formula	symmetry	system	functional	remark	result
near-interface N vacancy in SiO₂/Si₃N₄	-	depth 3.1 Å in a-Si₃N₄ from interface 1, site with 3 Si bonds, Fermi level at the a-Si₃N₄ valence-band maximum, referenced to N₂ molecules	r²SCAN	one site in one model; a nearby site is lower; a lower state of another sort isn't counted; not checked against measurements	formation energy (charge -2) 9.31 eV
anation of aqueous [NiF₂(H₂O)₄] by F⁻ to give [NiF₃(H₂O)₃]⁻ and H₂O	-	-	PBE0-D3(BJ)/SMD//B3LYP-D4 with no outer waters	the same calculation in ωB97M-V/SMD missed its lab check; the method's mean absolute error on like measurements is 8.8 log units	log10 of the binding constant at 25 °C 7.7
Si(111), with one H on each top Si atom	-	etch step (*Si)2SiF2 + HF(g) + NH3(g) → (*Si)SiF3 + *SiH + NH3(g) (HF breaking the Si-Si back bond, with NH3 as the proton's relay; once the site has reacted with 1 HF), 1.15 nm² cell	transition-state theory on ωB97M-V//r²SCAN+rVV10	r2SCAN+rVV10 missed its lab check on barriers	log10 of the rate constant of crossing the barrier in s⁻¹ (from an intermediate, 25 °C) 2.7; log10 of the rate constant of crossing the barrier in s⁻¹ (from an intermediate, 250 °C) 7.3; log10 of the rate constant of crossing the barrier in s⁻¹ (from an intermediate, 600 °C) 9.8
NbPd₂	Immm	-	RPBE	not checked against measurements	squared Drude plasma energy (along a) 43.4 eV²; squared Drude plasma energy (along b) 32.8 eV²; squared Drude plasma energy (along c) 17.8 eV²
the gas-phase reaction [ZnCl(OMe)]2 → 2 ZnCl(OMe)	-	-	CCSD(T)//PBE0-D3(BJ)	not checked against measurements	dissociation enthalpy at 298 K 206.9 kJ/mol
one hydrogen atom introduced into the amorphous Ti₃₅Si₂₂N₄₃ structure	-	in one cell, at the highest saddle of the easiest endless path, with nearby atoms N 1.41, Ti 1.82, Ti 2.19 Å away	r²SCAN	a learned potential made the glass	imaginary vibrational frequency of H in the fixed host (lowest of three modes) 1058 cm⁻¹; vibrational frequency of H in the fixed host (middle of three modes) 698 cm⁻¹; vibrational frequency of H in the fixed host (highest of three modes) 1309 cm⁻¹
gas-phase reaction C2H4 → C2H2 + H2	-	-	ωB97M-V//PBE0-D3(BJ) in PySCF	not checked against measurements	reaction enthalpy at 298 K 185.4 kJ/mol
S-doped InP (F-43m, 6.1×10²⁰ cm⁻³, 3.12% of P sites substituted)	-	non-SOC calculation, ordered array of charge-neutral dopants, undoped r2SCAN+rVV10 cell parameters	r²SCAN	the same calculation in HSE06 missed its lab check	theoretical change in the band gap on doping (between the host-like band edges) -0.050 eV
zinc-blende GaAs	F-43m	Ti on Ga's site, net spin 0 μB at charge +1 and 1 μB at charge 0	HSE	such values missed their lab check	emission width at 0 K (electron capture at charge +1) 0.13 eV
gas-phase reaction Mo(iPrCp)2H2 + NH3 → Mo(iPrCp)2H(NH2) + H2	-	-	transition-state theory on r²SCAN-D4//PBE0-D3(BJ)	not checked against measurements; the barrier from the reactants' complex may be much higher	log10 of the rate per molecule in s⁻¹ under 100 Pa of the co-reactant (200 °C) -24.2; log10 of the rate per molecule in s⁻¹ under 100 Pa of the co-reactant (300 °C) -19.6; log10 of the rate per molecule in s⁻¹ under 100 Pa of the co-reactant (400 °C) -16.2
wurtzite GaN	-	Na_Ga center, ground-state configuration in each charge state	DD-r²SCAN	not checked against measurements	relaxation volume (charge -1, Fermi level at the valence band top) 8.3 Å³; relaxation volume (charge -1, Fermi level at the conduction band bottom) 2.2 Å³; slope of the formation energy with tensile biaxial strain in the (001) plane (charge -1, Fermi level at the valence band top) -142 meV/%; slope of the formation energy with tensile strain under uniaxial stress along [100] (charge -1, Fermi level at the valence band top, minimum over orientations) -63 meV/%; slope of the formation energy with tensile strain under uniaxial stress along [100] (charge -1, Fermi level at the valence band top, maximum over orientations) -41 meV/%
coherently strained Rh on Ti(0001)	-	θ = 3 ML	r²SCAN+rVV10	the slab's magnetism may be an artefact	work function 4.64 eV; shortest distance from the first layer to substrate Ti 2.54 Å; magnitude of the top layer's Hirshfeld spin moment per atom 1.49 μB; top layer's d-band centre relative to the Fermi level -1.69 eV
initially bare monoclinic ZrO2(-111), after adsorbing 6.8 HCl per nm²	-	1.33 nm² cell	r²SCAN+rVV10	a rebuilt layer, which a real surface needn't reach	mean Bader charge before the modification (surface Zr bonded to 1 Cl of the added atoms) 2.65 e; mean Bader charge after the modification (surface Zr bonded to 1 Cl of the added atoms) 2.65 e; mean length of the intact back bonds to O before the modification (surface Zr bonded to 1 Cl of the added atoms) 2.183 Å; mean length of the intact back bonds to O after the modification (surface Zr bonded to 1 Cl of the added atoms) 2.146 Å
low-density amorphous InGaZnO₄ (5.24 g/cm³)	-	O atom (bonded to 2 Ga and 1 Zn; 2.74 Å from the defect) at an O vacancy (charge 0; the missing O was bonded to 2 In and 2 Zn; nearest metals In at 2.1 Å, In at 2.1 Å, Zn at 2.5 Å, Zn at 2.6 Å and Ga at 3.7 Å)	r²SCAN	such values missed their lab check; a learned potential made the glass; includes a lasting rearrangement of the glass; the sign means little, as η is near 1	quadrupole coupling C_Q of ¹⁷O -3.87 MHz; field-gradient asymmetry η 0.94
(101) surface of α-cristobalite SiO₂ with a single-silanol density of 4.9 nm⁻²	-	O atom (in a molecule with no bond to the surface; bonded to H and C; donating an H bond to O) of intact adsorbed tBuCOOH, adsorbed at a surface density of 0.61 × 10¹⁴ per cm²	r²SCAN ΔSCF on r²SCAN+rVV10 geometries	its lab check passed, but had no case like this	core-level O 1s binding energy (from the vacuum level of the adsorbate-free surface, calibrated to one measured line) 539.37 eV; core-level O 1s binding-energy shift (relative to the substrate's own line) 1.39 eV; initial-state part of the O 1s shift (relative to the substrate's own line) 1.14 eV; final-state (screening) part of the O 1s shift (relative to the substrate's own line) 0.25 eV
a-InZnO (In:Zn = 1:1)	-	O atom (bonded to 3 In; to 3 In and 1 Zn without the defect; 3.32 Å from the defect) at interstitial H (charge -1; as a hydroxyl; nearest metals Zn at 2.2 Å, Zn at 2.4 Å, In at 2.6 Å, In at 2.6 Å and In at 2.7 Å)	HSE06 on r²SCAN geometries	such values missed their lab check; a learned potential made the glass; metals trap two of the electrons, and in HSE06 such forms are almost never as stable as charge +1; includes a lasting rearrangement of the glass	quadrupole coupling C_Q of ¹⁷O 5.04 MHz
a shorted capacitor of polar (Pca21) Hf0.5Zr0.5O2 (001) between Co-ended CoSi2(001) electrodes	-	8 cation planes thick, ordered alloy, fluorite-type CoSi2 strained to fit the film, abrupt single-domain model, polarization counted from cubic fluorite, planes counted from the interface that the polarization points away from	r²SCAN+rVV10	not checked against measurements; the electrode is strained by up to 5.1%	mean cation Bader charge in cation plane 7 2.67 e; mean cation Bader charge in cation plane 8 2.41 e
amorphous HfO₂ with 2.5 HF nm⁻² adsorbed on the clean surface	-	1.20 nm² supercell	r²SCAN+rVV10	a rebuilt layer, which a real surface needn't reach; one patch of a glass that a learned potential made	number of broken back bonds in the cell 4
a-InGaO (In:Ga = 3:1)	-	O atom (neighbours Ga at 1.89 Å (which has 3 O), In at 2.17 Å (5 O), In at 2.24 Å (6 O), In at 2.26 Å (6 O); 2.8 Å from the defect) at an O vacancy (charge +1; the missing O was bonded to 2 In and 2 Ga; nearest metals Ga at 1.8 Å, Ga at 2.2 Å, In at 2.5 Å, In at 2.6 Å and In at 3.6 Å)	LAK on r²SCAN geometries	a learned potential made the glass; it may ionize in a larger cell; this form is never the stable one in HSE06	net s spin on the atom (in its PAW sphere) 0.006 electrons; net p spin on the atom (in its PAW sphere) 0.041 electrons
Sn-substituted anatase TiO₂ (3 Sn on Ti sites per 8 formula units)	-	one SQS supercell relaxed to zero stress, P2 symmetry, parent anatase axes, a ≤ b, clamped single-domain response at 0 K	DFT-LDA	the same calculation in r2SCAN+rVV10 missed its lab check	permittivity between fields of ±1 MV/cm (along b) 35.0; polarization induced by 1 MV/cm (along b, in the stiffer sense) 2.99 μC/cm²; energy density stored at 1 MV/cm (along b, in the stiffer sense) 1.48 J/cm³; polarization induced by 1 MV/cm (along b, in the softer sense) 3.02 μC/cm²; energy density stored at 1 MV/cm (along b, in the softer sense) 1.48 J/cm³
Ca-substituted polar orthorhombic HfO₂ with Ca on 3.12% of cation sites and 1.56% of the O sites vacant to compensate it	-	ε_biax = +3%, (111) film, one Hf₃₁CaO₆₃ SQS, monodomain, axes: 1 long, 3 along P (P = 0 in fluorite)	r²SCAN+rVV10	not checked against measurements; functionals disagree widely	piezoelectric constant e33 -1.42 C/m²
MoO₂Cl on Si-terminated tetragonal MoSi₂(112)	-	-	detailed balance with unit sticking on RPBE//rev-vdW-DF2	the same calculation in rev-vdW-DF2 missed its lab check on binding energies; the surface itself rearranges	log10 of the desorption rate constant in s⁻¹ (200 °C) -18.1; log10 of the desorption rate constant in s⁻¹ (300 °C) -11.7; log10 of the desorption rate constant in s⁻¹ (400 °C) -7.2
oxygen vacancy in amorphous In–Zn–O (In:Zn = 1:2)	-	averaged over samples	HSE06 (relaxed in HSE06) + transition-state theory with r²SCAN prefactors	a learned potential made the glass; not checked against measurements	log10 of the defect's diffusivity in cm²/s (at 100 °C, Fermi level at the conduction band minimum, with trapping at charge 0) -17.4; log10 of the defect's diffusivity in cm²/s (at 200 °C, Fermi level at the conduction band minimum, with trapping at charge 0) -14.0; log10 of the defect's diffusivity in cm²/s (at 300 °C, Fermi level at the conduction band minimum, with trapping at charge 0) -11.9; log10 of the defect's diffusivity in cm²/s (at 400 °C, Fermi level at the conduction band minimum, with trapping at charge 0) -10.3
P replacing Si at the (011) twin boundary of C54-type TiSi₂	-	0.88 solute atoms per nm², with a the shortest axis and c the longest	PBEsol + Landauer transport	the same calculation in r2SCAN missed its lab check on pure metals' clean boundaries; the solute hardly binds there; the solute's site lies off the boundary plane; may not be converged	specific resistance added to the clean boundary's 0.024 fΩ m²; specific resistance 0.808 fΩ m²; mean electron reflection probability 33.1 %; Landauer conductance per area 0.4092 ×10¹⁵ S/m²